{"formula": "rhombohedral ordered In0.5Ga0.5S0.5Te0.5", "sg": "R3m, no. 160", "xc": "rVV10", "elastic stiffness constant C13 [GPa]": 13.72, "elastic stiffness constant C33 [GPa]": 40.29, "elastic stiffness constant C44 [GPa]": 8.27, "Hill-averaged Poisson ratio": 0.284}
{"formula": "Zn3Ru", "case": "(100) thin film, approx. thickness 7 Å, Cd instead of the outermost Zn", "xc": "GGA-PBEsol", "calculated VBM–CBM gap [eV]": 0.00}
{"formula": "cubic IrNbTaTi", "sg": "F-43m, no. 216", "case": "neutral point defect V_Ta, 32-site supercell, all Δμ = 0 relative to the elemental phases", "xc": "r2SCAN+SOC", "formation energy [eV]": 3.10}
{"formula": "monoclinic VCu2Se3S", "sg": "Cm, no. 8", "xc": "HSE06+D3(BJ)", "calculated VBM–CBM gap [eV]": 0.00}
{"formula": "monoclinic AgPt8Pd2", "sg": "C2/m, no. 12", "xc": "DFT-LDA", "electronic DOS in a window of about ±0.4 eV centered on the Fermi energy [states/eV per atom]": 1.387}
{"formula": "monoclinic Al3Nb2", "sg": "C2/m, no. 12", "case": "(001) surface plane, d_slab = 14.3 Å", "xc": "optB86b-vdW", "remark": "doubtful: it includes the strain energy of another functional's geometry", "γ_surf [J m⁻²]": 2.95}
{"formula": "monoclinic Ga7Au2Ca3", "sg": "C2/m, no. 12", "case": "point defect Sc_Ca (16-fold site), 1-in-9 replacement", "xc": "GGA-PBEsol", "electronic DOS in a window of about ±0.4 eV centered on the Fermi energy [states/eV per atom]": 0.359}
{"formula": "cubic Mn4Be3Si3O12Se", "sg": "P-43n, no. 218", "xc": "GGA-PBEsol", "remark": "not the ground state", "volume [A^3/atom]": 12.5}
{"formula": "Ta4InC2As", "sg": "P-6m2", "case": "neutral In vacancy, 32-atom cell", "xc": "r2SCAN-L", "electronic DOS in a window of about ±0.4 eV centered on the Fermi energy [states/eV per atom]": 0.372}
{"formula": "Na2AuSn3", "sg": "P63/mmc", "case": "Cd substituting for Na (6-fold site), 1 in 8", "xc": "GGA-PBEsol", "calculated occupied-unoccupied gap [eV]": 0.000}
{"formula": "paramontroseite VO2", "case": "point defect Y_V, 1-in-8 replacement", "xc": "GGA-PBEsol", "electronic DOS in a window of about ±0.4 eV centered on the Fermi energy [states/eV per atom]": 0.477, "spin polarization near EF [%]": 80.17, "total spin magnetic moment of the cell [μ_B]": 6, "highest spin magnetic moment among all atomic sites [μ_B]": 0.837}
{"formula": "monoclinic ordered Cd0.75Zn0.25Se0.5Te0.5", "sg": "Pm, no. 6", "case": "point defect Al_Cd (site 2 of 3), 1-in-12 replacement", "xc": "r2SCAN+SOC", "remark": "doubtful: it includes the strain energy of another functional's geometry", "substitution energy [eV]": 0.97}
{"formula": "MgCd2SSe2", "sg": "Immm", "xc": "HSE", "calculated largest energy gap near the Fermi level [eV]": 1.095, "calculated occupied-unoccupied gap [eV]": 1.095}
{"formula": "rhombohedral PtB", "sg": "R-3m, no. 166", "case": "point defect Pd_Pt, 1-in-14 replacement", "xc": "MS1", "remark": "doubtful: it includes the strain energy of another functional's geometry", "substitution energy [eV]": 0.07}
{"formula": "cubic Co3V", "sg": "Pm-3m, no. 221", "case": "(111) surface plane, d_slab = 4.0 Å", "xc": "PBEsol+SOC", "remark": "doubtful", "magnetic moment per atom [μB per atom]": 0.64}
{"formula": "tetragonal AlAu", "sg": "P4/nmm, no. 129", "case": "(001) surface plane, d_slab = 21.0 Å", "xc": "DFT-LDA", "electronic DOS in a window of about ±0.2 eV centered on the Fermi energy [states/eV per atom]": 0.255}
{"formula": "Ruddlesden-Popper Ba2ZrO4", "sg": "I4/mmm", "case": "Ag substituting for Zr, 1 in 5", "xc": "r2SCAN+rVV10", "substitution energy [eV]": 11.81}
{"formula": "HfTi7C2N2", "sg": "Pmm2", "case": "Si substituting for C (site 2 of 2), 1 in 8", "xc": "PET-OMat-S (machine-learned potential)", "substitution energy [eV]": 2.52}
{"formula": "rhombohedral NiF3", "sg": "R-3, no. 148", "xc": "GGA-PBEsol", "lattice parameter along the a axis [Å]": 4.792, "unit cell dimension c [Å]": 12.89, "density ρ [g/cc]": 4.498, "mean NN distance [Å]": 1.838, "separation of the closest pair of atoms [Å]": 1.829}
{"formula": "Ba8Zn3HgAs2P6", "sg": "P1", "xc": "GGA-PBEsol", "average nearest-neighbor distance around Zn (CN = 4) [Å]": 2.699}
{"formula": "tetragonal NiPt3La2Si4", "sg": "P-4m2, no. 115", "case": "neutral point defect Pt_La, 30 atoms per supercell", "xc": "r2SCAN+SOC", "electronic DOS in a window of about ±0.4 eV centered on the Fermi energy [states/eV per atom]": 0.468}
{"formula": "tetragonal CuAgTeO", "sg": "P4/nmm, no. 129", "xc": "r²SCAN", "remark": "doubtful", "ΔEf [eV atom⁻¹]": -0.27}
{"formula": "monoclinic BiOsSe", "sg": "P21/c, no. 14", "case": "(100) surface plane, d_slab = 12.0 Å", "xc": "LAK", "remark": "doubtful: it includes the strain energy of another functional's geometry", "γ_surf [J m⁻²]": 0.81}
{"formula": "cubic Ir7Zr", "sg": "Fm-3m, no. 225", "xc": "mBEEF", "electronic DOS in a window of about ±0.4 eV centered on the Fermi energy [states/eV per atom]": 0.721}
{"formula": "monoclinic ordered In0.4Ga0.4Al0.2As0.6Sb0.4", "sg": "Cm, no. 8", "xc": "GGA-PBEsol", "ΔEf [eV atom⁻¹]": -0.18}
{"formula": "monoclinic Cd2LiAg2Au4", "sg": "Cm, no. 8", "xc": "r2SCAN+D4+SOC", "remark": "doubtful: it includes the strain energy of another functional's geometry", "ΔE_mix vs. C2/m Au4Ag2Li3 and C2/m Au4Ag2Cd3 [meV atom⁻¹]": -10.35}
{"formula": "BeZnS2", "sg": "Pmn21", "case": "(010) surface, 21.7 Å film", "xc": "PET-OMat-S (machine-learned potential)", "γ_surf [J m⁻²]": 0.47}
{"formula": "tetragonal ZnPt7Si2", "sg": "I4/mmm, no. 139", "xc": "r²SCAN", "electronic DOS in a window of about ±0.4 eV centered on the Fermi energy [states/eV per atom]": 0.392}
{"formula": "CoGe2", "sg": "C2/m", "case": "(100) surface, 14.4 Å film", "xc": "SOGGA", "workfunction [eV]": 4.54}
{"formula": "CdHgO2", "sg": "R-3m", "case": "(11-20) surface, 7.0 Å film", "xc": "SOGGA", "IP [eV]": 5.43}
{"formula": "rhombohedral Al2Nb2Ti3", "sg": "R-3m, no. 166", "xc": "GAM", "electronic DOS in a window of about ±0.2 eV centered on the Fermi energy [states/eV per atom]": 1.175}
{"formula": "tetragonal ordered RuCo4In2.5Ga0.5", "sg": "I4/mmm, no. 139", "xc": "r²SCAN", "remark": "doubtful: it includes the strain energy of another functional's geometry", "ΔE_mix vs. P4/mmm RuCo4Ga3 and P4/mmm RuCo4In3 [meV atom⁻¹]": 11.65}